Computed values

Within HSE06, TiTa2Ru [No. 216] (9 GPa) is found to have a volume of 15.5 Å3/atom.